Simulation summary

## CH3CH2I(ads) → C2H5(ads) + I(ads) on the Mo(110) surface
harmonic transition-state theory on rev-vdW-DF2 results
remark: this method missed its lab check on barriers
lg(k_fwd/s⁻¹) at 200 °C: 10.8
lg(k_fwd/s⁻¹) at 300 °C: 11.3
lg(k_fwd/s⁻¹) at 400 °C: 11.5
log10 kb (s⁻¹ per site, unit coverages) at 300 °C: -6.2
reactive sticking coefficient at 300 °C (log10): 0.0